DFT results

In3B2P3As2 (Imm2)
functional: BEEF-vdW
formation energy: 0.1 eV/atom

SnAgSb (F-43m)
functional: RPA@r2SCAN
formation energy: 0.1 eV/atom

rock-salt SrO (Fm-3m)
functional: LDA
formation energy: -3.1 eV/atom
lab value: formation enthalpy -592 kJ/mol, or -3.07 eV/atom (298 K)

NbTi3C4 (R-3m)
functional: PBEsol
formation energy: -0.9 eV/atom

AlMoNb2 (P42/mmc)
functional: SCAN+rVV10
remark: doubtful: it includes the strain energy of another functional's geometry
formation energy: -0.2 eV/atom

Hg2Be3S2Te3 (Imm2)
functional: PET-MAD-S 1.6 (machine-learned potential)
formation energy: -0.4 eV/atom

TaCeSbO (P4/nmm)
functional: PBEsol
formation energy: -1.7 eV/atom

RhLaF6 (R-3)
functional: r2SCAN
remark: doubtful: it relaxed to a cell whose proportions differ from the given one's by over 8%
formation energy: -3.1 eV/atom

CuNiTe (F-43m)
functional: RPA@r2SCAN
formation energy: -0.1 eV/atom

Sn5CaTe6 (C2/m)
functional: PBEsol
formation energy: -0.5 eV/atom

nickel indium sulfide (C2/m)
functional: r2SCAN+rVV10
formation energy: -0.7 eV/atom

Al4CuPtY2 (Amm2)
functional: optB86b-vdW
remark: doubtful: it includes the strain energy of another functional's geometry
formation energy: -0.8 eV/atom